compound, space group, expt., functional, result
PbMg(SO4)2, C2/m, -, DFT-r2SCAN, m*_DOS (electrons) 2.3 m_e; effective density of states at the conduction band edge at 300 K 8.8e+19 cm⁻³; energy of the next conduction band above the lowest one 0.68 eV; valence-band hole effective mass 3.0 m_e; m_h* (DOS) 7.2 m_e; N_v at 300 K 4.8e+20 cm⁻³
AgScS2, "P-3m1, #164", -, DFT-r2SCAN, m*_DOS (electrons) 1.4 m_e; effective density of states at the conduction band edge at 300 K 4e+19 cm⁻³; energy of the next conduction band above the lowest one 1.74 eV; valence-band hole effective mass 0.49 m_e; m_h* (DOS) 0.93 m_e; N_v at 300 K 2.3e+19 cm⁻³
Fr2AgCmCl6, Fm-3m, -, r²SCAN+rVV10, m*_DOS (electrons) 18 m_e; effective density of states at the conduction band edge at 300 K 1.9e+21 cm⁻³; energy separation to the next conduction band of the same spin 0.14 eV; energy distance to the bottom of the conduction band of opposite spin 0.57 eV; valence-band hole effective mass 0.84 m_e; m_h* (DOS) 4.6 m_e
MgZnTe2, R3m, -, r²SCAN+rVV10, m*_DOS (electrons) 0.15 m_e; effective density of states at the conduction band edge at 300 K 1.5e+18 cm⁻³; energy of the next conduction band above the lowest one 1.61 eV; valence-band hole effective mass 0.65 m_e; m_h* (DOS) 1.7 m_e; N_v at 300 K 5.4e+19 cm⁻³
Ag2TcI6, R-3, -, r²SCAN+rVV10, m*_DOS (electrons) 3.3 m_e; effective density of states at the conduction band edge at 300 K 1.5e+20 cm⁻³; energy separation to the next conduction band of the same spin 0.06 eV; valence-band hole effective mass 1.7 m_e; m_h* (DOS) 3.5 m_e; N_v at 300 K 1.6e+20 cm⁻³
Ag5PSe4Br2, "Amm2, #38", -, r²SCAN+rVV10, m*_DOS (electrons) 0.19 m_e; effective density of states at the conduction band edge at 300 K 2.1e+18 cm⁻³; energy of the next conduction band above the lowest one 1.28 eV; valence-band hole effective mass 1.2 m_e; m_h* (DOS) 4.2 m_e; N_v at 300 K 2.1e+20 cm⁻³
Ca3GaSb3, Cmce, -, r²SCAN+rVV10, m*_DOS (electrons) 0.40 m_e; effective density of states at the conduction band edge at 300 K 6.4e+18 cm⁻³; energy of the next conduction band above the lowest one 0.32 eV; valence-band hole effective mass 0.41 m_e; m_h* (DOS) 0.53 m_e; N_v at 300 K 9.6e+18 cm⁻³
Ba20PtRu11O48, "Pm, #6", -, DFT-r2SCAN, m*_DOS (electrons) 6.1 m_e; effective density of states at the conduction band edge at 300 K 3.8e+20 cm⁻³; energy separation to the next conduction band of the same spin 0.00 eV; m_h* (DOS) 13 m_e; N_v at 300 K 1.2e+21 cm⁻³; separation of the two highest valence bands in the VBM spin channel 0.01 eV
Sr2Cu5F14, "C2/c, #15", -, DFT-r2SCAN, m*_DOS (electrons) 15 m_e; effective density of states at the conduction band edge at 300 K 1.5e+21 cm⁻³; energy separation to the next conduction band of the same spin 0.14 eV; m_h* (DOS) 17 m_e; N_v at 300 K 1.7e+21 cm⁻³; separation of the two highest valence bands in the VBM spin channel 0.24 eV
LiBiCuO3, "P-1, #2", -, DFT-r2SCAN, m*_DOS (electrons) 9.4 m_e; effective density of states at the conduction band edge at 300 K 7.2e+20 cm⁻³; energy separation to the next conduction band of the same spin 0.00 eV; valence-band hole effective mass 1.1 m_e; m_h* (DOS) 5.5 m_e; N_v at 300 K 3.2e+20 cm⁻³
ThCdAsN, "R-3m, #166", -, DFT-r2SCAN, m*_DOS (electrons) 0.37 m_e; effective density of states at the conduction band edge at 300 K 5.6e+18 cm⁻³; energy of the next conduction band above the lowest one 1.26 eV; valence-band hole effective mass 0.59 m_e; m_h* (DOS) 1.2 m_e; N_v at 300 K 3.4e+19 cm⁻³
FeSeS, "Pmn21, #31", -, DFT-r2SCAN, m*_DOS (electrons) 3.7 m_e; effective density of states at the conduction band edge at 300 K 1.8e+20 cm⁻³; energy of the next conduction band above the lowest one 0.00 eV; valence-band hole effective mass 0.98 m_e; m_h* (DOS) 1.6 m_e; N_v at 300 K 5e+19 cm⁻³
Cu3Mg(OH)6Cl2, P-3m1, -, r²SCAN+rVV10, m*_DOS (electrons) 6.5 m_e; effective density of states at the conduction band edge at 300 K 4.1e+20 cm⁻³; energy separation to the next conduction band of the same spin 0.18 eV; energy distance to the bottom of the conduction band of opposite spin 2.33 eV; valence-band hole effective mass 2.6 m_e; m_h* (DOS) 2.8 m_e
Fr5HF4, "I4/m, #87", -, r²SCAN+rVV10, m*_DOS (electrons) 0.63 m_e; effective density of states at the conduction band edge at 300 K 1.2e+19 cm⁻³; energy of the next conduction band above the lowest one 0.93 eV; valence-band hole effective mass 1.5 m_e; m_h* (DOS) 6.4 m_e; N_v at 300 K 4e+20 cm⁻³
KHgCrCl6, "P-31c, #163", -, r²SCAN+U+rVV10, m*_DOS (electrons) 18 m_e; effective density of states at the conduction band edge at 300 K 1.9e+21 cm⁻³; energy separation to the next conduction band of the same spin 0.00 eV; valence-band hole effective mass 23 m_e; m_h* (DOS) 15 m_e; N_v at 300 K 1.5e+21 cm⁻³
Ca2GeP2, "P21/c, #14", -, DFT-r2SCAN, m*_DOS (electrons) 1.3 m_e; effective density of states at the conduction band edge at 300 K 3.5e+19 cm⁻³; energy of the next conduction band above the lowest one 0.18 eV; valence-band hole effective mass 1.5 m_e; m_h* (DOS) 2.6 m_e; N_v at 300 K 1e+20 cm⁻³
Pb2HgNpO8, Cmmm, -, DFT-r2SCAN, m*_DOS (electrons) 2.7 m_e; effective density of states at the conduction band edge at 300 K 1.1e+20 cm⁻³; energy separation to the next conduction band of the same spin 0.08 eV; valence-band hole effective mass 14 m_e; m_h* (DOS) 11 m_e; N_v at 300 K 8.9e+20 cm⁻³
C15H14N2O, P-1, -, r²SCAN+rVV10, m*_DOS (electrons) 3.5 m_e; effective density of states at the conduction band edge at 300 K 1.6e+20 cm⁻³; energy of the next conduction band above the lowest one 0.12 eV; valence-band hole effective mass 10 m_e; m_h* (DOS) 9.0 m_e; N_v at 300 K 6.8e+20 cm⁻³
C18H28CoN6O12, P-1, -, r²SCAN+rVV10, m*_DOS (electrons) 8.7 m_e; effective density of states at the conduction band edge at 300 K 6.5e+20 cm⁻³; energy separation to the next conduction band of the same spin 0.00 eV; energy distance to the bottom of the conduction band of opposite spin 0.00 eV; m_h* (DOS) 11 m_e; N_v at 300 K 8.7e+20 cm⁻³
C18H22Cl4N6O4Pt, P-1, -, r²SCAN+rVV10, m*_DOS (electrons) 13 m_e; effective density of states at the conduction band edge at 300 K 1.2e+21 cm⁻³; energy of the next conduction band above the lowest one 0.00 eV; valence-band hole effective mass 18 m_e; m_h* (DOS) 11 m_e; N_v at 300 K 9.2e+20 cm⁻³
CdSnGe2Cl8, "P-1, #2", -, r²SCAN+rVV10, m*_DOS (electrons) 1.3 m_e; effective density of states at the conduction band edge at 300 K 3.8e+19 cm⁻³; energy of the next conduction band above the lowest one 0.63 eV; valence-band hole effective mass 1.9 m_e; m_h* (DOS) 1.9 m_e; N_v at 300 K 6.7e+19 cm⁻³
Ta2W2O11, "C2, #5", -, DFT-r2SCAN, m*_DOS (electrons) 3.6 m_e; effective density of states at the conduction band edge at 300 K 1.7e+20 cm⁻³; energy of the next conduction band above the lowest one 0.13 eV; valence-band hole effective mass 3.5 m_e; m_h* (DOS) 6.8 m_e; N_v at 300 K 4.4e+20 cm⁻³
BaAg2PbCl6, "R3, #146", -, r²SCAN+rVV10, m*_DOS (electrons) 0.97 m_e; effective density of states at the conduction band edge at 300 K 2.4e+19 cm⁻³; energy of the next conduction band above the lowest one 0.94 eV; valence-band hole effective mass 1.4 m_e; m_h* (DOS) 6.9 m_e; N_v at 300 K 4.5e+20 cm⁻³
Cs3KZn2Br8, P-3m1, -, r²SCAN+rVV10, m*_DOS (electrons) 0.36 m_e; effective density of states at the conduction band edge at 300 K 5.5e+18 cm⁻³; energy of the next conduction band above the lowest one 0.87 eV; valence-band hole effective mass 7.3 m_e; m_h* (DOS) 7.4 m_e; N_v at 300 K 5e+20 cm⁻³
Sr15Pd5O24, "C2, #5", -, DFT-r2SCAN, m*_DOS (electrons) 7.4 m_e; effective density of states at the conduction band edge at 300 K 5.1e+20 cm⁻³; energy separation to the next conduction band of the same spin 0.01 eV; valence-band hole effective mass 44 m_e; m_h* (DOS) 13 m_e; N_v at 300 K 1.2e+21 cm⁻³
potassium cyanate (KOCN), "Ima2, #46", -, DFT-r2SCAN, m*_DOS (electrons) 0.61 m_e; effective density of states at the conduction band edge at 300 K 1.2e+19 cm⁻³; energy of the next conduction band above the lowest one 2.23 eV; valence-band hole effective mass 2.9 m_e; m_h* (DOS) 4.0 m_e; N_v at 300 K 2e+20 cm⁻³
Cu2NiO2, C2/c, -, DFT-r2SCAN, m*_DOS (electrons) 1.9 m_e; effective density of states at the conduction band edge at 300 K 6.8e+19 cm⁻³; energy separation to the next conduction band of the same spin 0.46 eV; valence-band hole effective mass 1.5 m_e; m_h* (DOS) 1.7 m_e; N_v at 300 K 5.8e+19 cm⁻³
KRaCl3, "R-3, #148", -, r²SCAN+rVV10, m*_DOS (electrons) 0.47 m_e; effective density of states at the conduction band edge at 300 K 8.2e+18 cm⁻³; energy of the next conduction band above the lowest one 1.38 eV; valence-band hole effective mass 12 m_e; m_h* (DOS) 21 m_e; N_v at 300 K 2.5e+21 cm⁻³
Zn2MnCl6, C2/c, -, r²SCAN+U+rVV10, m*_DOS (electrons) 0.49 m_e; effective density of states at the conduction band edge at 300 K 8.5e+18 cm⁻³; energy separation to the next conduction band of the same spin 0.42 eV; valence-band hole effective mass 8.4 m_e; m_h* (DOS) 7.9 m_e; N_v at 300 K 5.6e+20 cm⁻³
diindium tritelluride (In2Te3), "I41md, #109", "In2Te3 (α, cubic, F-43m): hole mass = 1.1 m_e", r²SCAN+rVV10, m*_DOS (electrons) 1.0 m_e; effective density of states at the conduction band edge at 300 K 2.7e+19 cm⁻³; energy of the next conduction band above the lowest one 0.64 eV; valence-band hole effective mass 0.73 m_e; m_h* (DOS) 1.3 m_e; N_v at 300 K 3.9e+19 cm⁻³
Ra2LuTaO6, Fm-3m, -, DFT-r2SCAN, m*_DOS (electrons) 5.2 m_e; effective density of states at the conduction band edge at 300 K 3e+20 cm⁻³; energy of the next conduction band above the lowest one 0.00 eV; valence-band hole effective mass 2.1 m_e; m_h* (DOS) 5.7 m_e; N_v at 300 K 3.4e+20 cm⁻³
RaDyAgTe3, "Cmcm, #63", -, r²SCAN+rVV10, m*_DOS (electrons) 0.59 m_e; effective density of states at the conduction band edge at 300 K 1.1e+19 cm⁻³; energy of the next conduction band above the lowest one 0.27 eV; valence-band hole effective mass 0.44 m_e; m_h* (DOS) 0.49 m_e; N_v at 300 K 8.6e+18 cm⁻³